| Formula | Space group | Case | Method | Remark | Result |
|---|---|---|---|---|---|
| gaseous SeMe(NEtMe) | - | - | PBE0-D3(BJ) | - | dipole moment of the molecule, μ 1.74 D; E_HOMO -6.16 eV; calculated HOMO-LUMO energy gap 5.85 eV; E_ZPE 387.9 kJ mol⁻¹; standard molar entropy at 298 K 390 J/(mol K); harmonic vibrational frequency of the most intense IR band 2971 cm^-1 |
| tetragonal (P42/nmc) phase of Hf0.5Zr0.5O2 with cation-site La on 6.25% of cation sites and anion-site F on 3.12% of anion sites | - | stress-free, one quasi-random Hf15Zr15La2O62F2 cell | DFT (LDA) | the same calculation in r2SCAN+rVV10 missed its lab check | energy relative to the polar o-phase (Pca2_1) 25.4 meV per formula unit |
| an isolated pair of neutral Li and Se atoms | - | lowest electronic state found, classical scattering by the repulsive part of the potential, by centre-of-mass energy | scalar-relativistic LDA | not checked against measurements | diffusion cross section at 100 eV 1.73 Å²; diffusion cross section at 300 eV 0.895 Å²; diffusion cross section at 1000 eV 0.358 Å²; diffusion cross section at 3000 eV 0.134 Å² |
| a-SiO2 with 4.1 F/nm² | - | ligand transfer F* + AlCl(CH3)2 → CH3* + AlFCl(CH3), which hands CH3 to a top Si atom (originally bonded to 3 O and 1 F), 1.45 nm² cell | r2SCAN+rVV10 | one patch of a glass that a learned potential made | interatomic C-Si distance in the activated complex (bond made by the reaction) 2.10 Å; interatomic Al-F distance in the activated complex (bond made by the reaction) 1.80 Å; r(Al-C) at the TS, bond broken 2.12 Å; r(F-Si) at the TS, bond broken 1.80 Å; lower bound on the barrier's imaginary frequency along the reaction coordinate at the transition state 37 cm^-1 |
| the gas-phase ligand exchange MoO2I2 + SiH(CH3)3 → MoH(O)2I + SiI(CH3)3 | - | - | transition-state theory with Eckart tunneling on PW6B95-D3(BJ)//ωB97X-D3(BJ) | not checked against measurements | log10 k at 100 °C (high-pressure limit, k in cm³ molecule⁻¹ s⁻¹) -26.0; log10 k at 200 °C (high-pressure limit, k in cm³ molecule⁻¹ s⁻¹) -23.7; log10 k at 300 °C (high-pressure limit, k in cm³ molecule⁻¹ s⁻¹) -22.2; log10 k at 400 °C (high-pressure limit, k in cm³ molecule⁻¹ s⁻¹) -21.1 |
| low-density a-InGaZnO4 (ρ = 5.24 g/cm³) | - | O atom (bonded to 1 In, 1 Ga and 1 Zn; 3.60 Å from the defect) at an O vacancy (charge 0; the missing O was bonded to 1 In and 3 Zn; nearest metals Zn at 1.8 Å, In at 1.9 Å, Zn at 2.3 Å and Zn at 2.7 Å) | HSE06 on r2SCAN geometries | such values missed their lab check; a learned potential made the glass | C_Q (e²qQ/h) of ¹⁷O 4.96 MHz |
| glassy Hf2Si2O5N2 | - | reaction Si-O + HF → Si-F + H-O of one molecule with one Si-O bond, at one 1.62 Å bond picked for a low transition state, with the attacked Si bonded to 3 O and 1 N, and the leaving O to 2 Si at an angle of 132° to the bond, before the molecule comes | r2SCAN+rVV10 | a learned potential made the glass | q_Bader(attacked Si) 3.21 e; partial charge (Bader) on the leaving O -1.64 e |
| w-GaN:Sc with Sc at 25% of cation sites | - | (0001) film at +1% biaxial strain, one quasi-random Ga36Sc12N48 cell | DFT-PBEsol | not checked against measurements | stiffened longitudinal acoustic velocity along c 7.01 km s⁻¹ |
| non-crystalline In2O3 | - | O atom (bonded to 4 In at 2.11 to 2.34 Å), defect-free, quenched sample 3 | HSE06 on r2SCAN geometries | such values missed their lab check; a learned potential made the glass | C_Q (e²qQ/h) of ¹⁷O -1.92 MHz |
| Dy-doped polar orthorhombic HfO2 (Pca2₁) with Dy on 6.25% of cation sites and charge-compensating vacancies on 1.56% of O sites | - | stress-free, one quasi-random Hf30Dy2O63 cell | DFT-HSE06 | not checked against measurements | mean high-frequency relative permittivity 4.37 |
| gaseous TiHF3⁻ | - | doublet, anion of: trifluorohydridotitanium | ωB97X-D3(BJ) | - | Hirshfeld atomic charge of Ti 0.32 e; Hirshfeld atomic charge of H -0.24 e; minimum Hirshfeld atomic charge q(F) -0.38 e; most positive fluorine Hirshfeld atomic charge -0.35 e; spin population (Hirshfeld) of the titanium atom 0.93; spin population (Hirshfeld) of the hydrogen atom 0.01 |
| YPdZn | Pnma | r2SCAN structure, axes b < a < c | r2SCAN + SOC + Boltzmann transport with a constant relaxation time | the same calculation in r2SCAN missed its lab check on Hall coefficients for a constant mean free path; so anisotropic that a polycrystal's value can lie far from the mean | ordinary R_H at 295 K (H ∥ a, low-field limit, negative if electron-like) 2.41 ×10⁻¹⁰ m³/C; ordinary Hall coefficient for B ∥ b and ω_cτ ≪ 1 at 295 K (R_H < 0 for electrons) 5.08 ×10⁻¹⁰ m³/C; low-field ordinary Hall coefficient R_H at 295 K for B ∥ c 1.85 ×10⁻¹⁰ m³/C; direction-averaged ordinary low-field Hall coefficient R_H at 295 K (negative for electrons) 3.11 ×10⁻¹⁰ m³/C |
| isolated neutral K–Au atom pair | - | lowest electronic state found, relative to the separate atoms | scalar-relativistic LDA | not checked against measurements | energy relative to the separated atoms at R = 0.7 Å 671.1 eV; energy relative to the separated atoms at R = 0.8 Å 397.4 eV; energy relative to the separated atoms at R = 0.9 Å 241.8 eV; energy relative to the separated atoms at R = 1 Å 151.4 eV; energy relative to the separated atoms at R = 1.1 Å 96.78 eV; energy relative to the separated atoms at R = 1.2 Å 62.36 eV |
| amorphous InGaZnO_x (In/Ga/Zn molar ratio 2/1/1) | - | Zn atom (neighbours O at 1.95, 1.99 and 2.07 Å; H at 1.61 Å; nearest metal Zn at 2.79 Å; 1.61 Å from the defect) at interstitial H (charge -1; as H on metal; nearest metals Zn at 1.6 Å, In at 2.1 Å, Ga at 2.7 Å, Zn at 2.8 Å and In at 3.2 Å) | r2SCAN ΔSCF | not checked against measurements; a learned potential made the glass; usually not the lowest form at this charge; without the cell's charged background, about 0.2 eV higher per unit of positive charge | ΔBE(Zn 2p) relative to the Zn mean in the defect-free film -0.02 eV |
| amorphous InGaZnO_x (In/Ga/Zn molar ratio 3/1/1) | - | In atom (bonded to 6 O at 2.07 to 2.28 Å), defect-free, quenched sample 2 | r2SCAN with semicore states | such values missed their lab check, which had only other elements; a learned potential made the glass | nuclear quadrupole interaction constant C_Q(¹¹⁵In) -213 MHz |
| transformation of H2O plus SiH(SiH3)2(OSiH3) into SiH(OH)(SiH3)(OSiH3) plus SiH4 under aqueous conditions | - | undissociated molecules at 1 mol/L in pure water, no explicit solvent | PBE0-D3(BJ)/SMD//B3LYP-D4 | checked against only a few measurements | Gibbs free energy change for the reaction at 25 °C -87.8 kJ mol⁻¹ |
| amorphous HfO2 with 6.7×10¹⁴ OH/cm² | - | reaction O-[C4H12NSi]* + Hf(OtBu)4 → O-Hf(OtBu)3* + [C4H12NSi]OtBu (Hf(OtBu)4 = tetrakis(tert-butoxo)hafnium) at a full inhibitor layer of bis(dimethylamino)dimethylsilane (bound by SiMe2(NMe2)2 + H* → SiC4H12N* + C2H7N; 1.7 per nm²), 1.19 nm² cell | HSE06-D3(BJ)//r2SCAN+rVV10 | not checked against measurements; one patch of a glass that a learned potential made; the separated products may be too high | overall reaction energy, separated reactants to separated products -0.51 eV |
| Si(111), with one H on each top Si atom | - | - | HSE06//r2SCAN+rVV10 | a thin slab's edges, which may be those of its other face | vacuum-aligned VBM energy -5.15 eV; E_CBM − E_vac -3.44 eV |
| clean Ru(0001) | - | reaction Ru(EtCp)2 → C14H17Ru* + H* (by C-H scission; Ru(EtCp)2 = bis(ethylcyclopentadienyl)ruthenium) at a full inhibitor layer of iodoethane (bound by EtI → C2H4* + I* + ½ H2; 2.5 per nm²), less one molecule per cell,, 1.57 nm² cell, gas at 10 Pa | transition-state theory on optB88-vdW//r2SCAN+rVV10 | not checked against measurements; assumes that the H is carried off; with estimated vibrations | log10 of the net rate per site in s⁻¹ at 150 °C, ignoring competing reactions 4.2; log10 of the net rate per site in s⁻¹ at 250 °C, ignoring competing reactions 4.1; log10 of the net rate per site in s⁻¹ at 350 °C, ignoring competing reactions 4.1 |
| w-AlN:Yb with Yb at 16.7% of cation sites | - | stress-free, one quasi-random Al40Yb8N48 cell, single domain | DFT (LDA) | not checked against measurements | piezoelectric stress constant e33 2.02 C/m²; piezoelectric stress constant e31 -0.77 C/m²; piezoelectric stress constant e15 -0.37 C/m²; thin-film piezoelectric stress constant e31,f (clamped) -1.70 C/m² |
| amorphous Si3N4 surface with NH2 and NH densities of 4.3 and 4.3 nm⁻², respectively, bearing Mo(cht)(CO)2* formed from Mo(cht)(CO)3 by CO elimination | - | reaction Mo(cht)(CO)2* + H2 → Mo(cht)(CO)(H2)* + CO, 1.16 nm² cell | ωB97M-V//r2SCAN+rVV10 | not checked against measurements; its edge-sharing tetrahedra may be unusually reactive; one patch of a glass that a learned potential made; the slab has a lower form | transition-state energy relative to the adsorbed state 1.86 eV; transition-state level, with the zero of energy at the separated reactants 1.77 eV; reaction energy to the adsorbed products, relative to the separated reactants 0.85 eV; overall reaction energy, separated reactants to separated products 1.03 eV; energy cost of desorbing the volatile by-product 0.18 eV |
| IrAl (211) surface | Pm-3m | - | rev-vdW-DF2 | not checked against measurements | γ_surf 2.35 J/m^2 |
| isolated neutral Rh–Ir atom pair | - | lowest electronic state found, relative to the separate atoms | scalar-relativistic CCSD(T) | not checked against measurements; lacks spin-orbit coupling, which matters here | energy relative to the separated atoms at R = 1.1 Å 148.4 eV; energy relative to the separated atoms at R = 1.2 Å 89.53 eV; energy relative to the separated atoms at R = 1.3 Å 53.49 eV; energy relative to the separated atoms at R = 1.4 Å 31.49 eV; energy relative to the separated atoms at R = 1.5 Å 18.07 eV; energy relative to the separated atoms at R = 1.6 Å 9.519 eV |
| gaseous SnEt⁻ | - | triplet, anion of: ethyltin | ωB97X-D3(BJ) | - | Hirshfeld atomic charge of Sn -0.60 e; ethyl group Hirshfeld charge q(Et) -0.40 e; spin population (Hirshfeld) of the tin atom 1.82; Hirshfeld spin density on the ethyl group 0.18 |